DFT (r2SCAN) run on Ti4SnC2As in No. 187 finished: Ti 3d orbital occupancy per atom = 2.9, occupied Ti 3d band center relative to the Fermi level = -2.55 eV, Sn 5s orbital occupancy per atom = 1.5, occupied Sn 5s band center relative to the Fermi level = -7.72 eV, Sn 5p orbital occupancy per atom = 2.9, C 2p orbital occupancy per atom = 3.4
r2SCAN+rVV10 run on C12H18N2O4 in No. 2 finished: C 2p orbital occupancy per atom = 2.8, centroid of the occupied C 2p PDOS (E_VBM = 0) = -5.11 eV, H 1s orbital occupancy per atom = 0.7, centroid of the occupied H 1s PDOS (E_VBM = 0) = -5.64 eV, O 2p orbital occupancy per atom = 4.7, centroid of the occupied O 2p PDOS (E_VBM = 0) = -2.93 eV
r2SCAN+rVV10 run on C10H5Cl4NS2 in No. 4 finished: S 3p orbital occupancy per atom = 3.8, centroid of the occupied S 3p PDOS (E_VBM = 0) = -3.48 eV, Cl 3p orbital occupancy per atom = 5.0, centroid of the occupied Cl 3p PDOS (E_VBM = 0) = -3.43 eV
DFT (r2SCAN) run on CrNiRh2 in No. 47 finished: Cr 3d orbital occupancy per atom = 4.9, occupied Cr 3d band center relative to the Fermi level = -2.22 eV, Ni 3d orbital occupancy per atom = 8.8, occupied Ni 3d band center relative to the Fermi level = -1.92 eV, Rh 4d orbital occupancy per atom = 8.3, occupied Rh 4d band center relative to the Fermi level = -2.92 eV
DFT (r2SCAN) run on Sc3Cu4Ga2 in No. 164 finished: Sc 3d orbital occupancy per atom = 2.0, occupied Sc 3d band center relative to the Fermi level = -2.17 eV, Cu 3d orbital occupancy per atom = 9.7, occupied Cu 3d band center relative to the Fermi level = -3.51 eV, Ga 4s orbital occupancy per atom = 1.3, occupied Ga 4s band center relative to the Fermi level = -6.94 eV
DFT (r2SCAN) run on LaPd2Au in No. 166 finished: Au 5d orbital occupancy per atom = 9.6, occupied Au 5d band center relative to the Fermi level = -4.47 eV
DFT (r2SCAN) run on Sr8AgGa2 in No. 8 finished: Ag 4d orbital occupancy per atom = 9.9, occupied Ag 4d band center relative to the Fermi level = -4.87 eV, Ga 4s orbital occupancy per atom = 1.7, occupied Ga 4s band center relative to the Fermi level = -5.63 eV, Ga 4p orbital occupancy per atom = 3.6, occupied Ga 4p band center relative to the Fermi level = -0.92 eV
DFT (r2SCAN) run on Ti2RhPtAl2 in P-6m2 finished: Al 3p orbital occupancy per atom = 2.4, occupied Al 3p band center relative to the Fermi level = -3.48 eV